DFT results

## MgHg5Se4Te2 (P3m1)
PET-OMat-S (machine-learned potential) results
shear modulus (VRH average): 12.95 GPa
aggregate Young's modulus Y (VRH): 34.91 GPa
c11: 58.06 GPa
c12: 32.74 GPa
c13: 25.02 GPa
c33: 62.80 GPa

## ordered LiGaSe1.5Te0.5 (C2)
PET-OMat-S (machine-learned potential) results
shear modulus (VRH average): 17.09 GPa
aggregate Young's modulus Y (VRH): 43.67 GPa
VRH Poisson's ratio: 0.278
longitudinal wave speed cL in a polycrystal: 3.638 km s⁻¹
aggregate shear-wave velocity VS: 2.018 km s⁻¹
Debye temperature from elastic wave velocities: 227.0 K

## CoPt3 (C2/m)
MEAM (force field) results
shear modulus (VRH average): 73.82 GPa
aggregate Young's modulus Y (VRH): 202.1 GPa
VRH Poisson's ratio: 0.369
longitudinal wave speed cL in a polycrystal: 4.370 km s⁻¹
aggregate shear-wave velocity VS: 1.990 km s⁻¹
Debye temperature from elastic wave velocities: 274.9 K

## HgPb3Se3Te (R3m)
GFN1-xTB (tight binding) results
shear modulus (VRH average): 15.62 GPa
aggregate Young's modulus Y (VRH): 40.46 GPa
c11: 92.51 GPa
c12: 64.72 GPa
c13: 16.38 GPa
c33: 21.63 GPa

## RbKAuAs (P2_1/m)
optB88-vdW results
shear modulus (VRH average): 9.92 GPa
aggregate Young's modulus Y (VRH): 25.84 GPa
VRH Poisson's ratio: 0.303
longitudinal wave speed cL in a polycrystal: 2.585 km s⁻¹
aggregate shear-wave velocity VS: 1.375 km s⁻¹

## ordered In1.5Ga0.5SSe2 (P1)
DFT (PBEsol) results
shear modulus (VRH average): 14.58 GPa
aggregate Young's modulus Y (VRH): 36.74 GPa
highest zone-center phonon frequency of the computed cell: 364.7 cm^-1
mixing energy relative to Ga2SSe2 and In2SSe2 in the Imm2 structure: 2.122 meV per atom
VRH Poisson's ratio: 0.260
longitudinal wave speed cL in a polycrystal: 3.013 km s⁻¹

## Cu3Ir4Ge2 (P-3m1)
MACE-MPA-0 (machine-learned potential) results
shear modulus (VRH average): 57.96 GPa
aggregate Young's modulus Y (VRH): 160.9 GPa
c11: 360.6 GPa
c12: 217.9 GPa
c13: 174.2 GPa
c33: 315.2 GPa

## ordered PbGeSe0.5Te1.5 (R-3m)
MACE-MPA-0 (machine-learned potential) results
shear modulus (VRH average): 23.98 GPa
aggregate Young's modulus Y (VRH): 60.95 GPa
c11: 74.52 GPa
c12: 22.12 GPa
c13: 35.78 GPa
c33: 62.75 GPa

## CaMg2P2 (P-3m1)
PET-OMAD-S (machine-learned potential) results
shear modulus (VRH average): 40.39 GPa
aggregate Young's modulus Y (VRH): 97.74 GPa
c11: 115.6 GPa
c12: 39.60 GPa
c13: 28.65 GPa
c33: 87.56 GPa

## ordered In0.4Ga0.6As0.2P0.8 (Imm2)
PET-OMat-S (machine-learned potential) results
shear modulus (VRH average): 37.43 GPa
aggregate Young's modulus Y (VRH): 94.14 GPa
VRH Poisson's ratio: 0.258
Vickers hardness (empirical model): 5.651 GPa
longitudinal wave speed cL in a polycrystal: 5.053 km s⁻¹
aggregate shear-wave velocity VS: 2.887 km s⁻¹

## In2SeI4 (I4/mmm)
PET-OMAD-S (machine-learned potential) results
shear modulus (VRH average): 10.00 GPa
aggregate Young's modulus Y (VRH): 24.86 GPa
c11: 34.56 GPa
c12: 10.14 GPa
c13: 6.86 GPa
c33: 29.39 GPa

## CaMgScIn (F-43m)
PET-OMAD-S (machine-learned potential) results
shear modulus (VRH average): 25.17 GPa
aggregate Young's modulus Y (VRH): 63.68 GPa
c11: 58.66 GPa
c12: 38.37 GPa
c44: 45.47 GPa
VRH Poisson's ratio: 0.265